Simulation summary

Formula, Symmetry, Case, Functional, Result
FeVSrP2, "I-4m2, #119", -, LDA, density of states within about 0.2 eV of the Fermi energy 0.905 states/eV per atom; degree of spin polarisation around EF -12.04 %; maximum site-projected spin moment 1.389 μB
CuCo2Ti3, "P4/mmm, #123", +1.5% shear deformation between [001] and [100], LDA, density of states within about 0.2 eV of the Fermi energy 1.218 states/eV per atom
InPd2Hf, "P4/mmm, #123", -, PBEsol, density of states within about 0.2 eV of the Fermi energy 0.507 states/eV per atom; mean Fermi speed 4.090 10⁵ m/s
CoRu2Si, "F-43m, #216", -, optB88-vdW, density of states within about 0.2 eV of the Fermi energy 1.444 states/eV per atom; mean Fermi speed 1.975 10⁵ m/s; degree of spin polarisation around EF -18.42 %; maximum site-projected spin moment 1.299 μB
PdTi5, "P4/mmm, #123", -0.8% [001] uniaxial strain, LDA, density of states within about 0.2 eV of the Fermi energy 1.315 states/eV per atom
W2Ta3Ni, P4/mmm, +2.25% shear strain between [001] and [100], LDA, density of states within about 0.2 eV of the Fermi energy 0.918 states/eV per atom; strain energy 1.937 meV atom⁻¹; shearing stress (τ) 1.803 GPa
AgY2Mg, "P4mm, #99", -, AM05, density of states within about 0.2 eV of the Fermi energy 1.278 states/eV per atom; mean Fermi speed 2.434 10⁵ m/s
ordered Ba0.5Ca0.5Ta0.5Nb0.5O3, "F-43m, #216", +2% [001] uniaxial strain, r²SCAN+SOC, density of states within about 0.2 eV of the Fermi energy 0.268 states/eV per atom; strain energy 4.901 meV atom⁻¹; uniaxial normal stress (compression negative) 5.810 GPa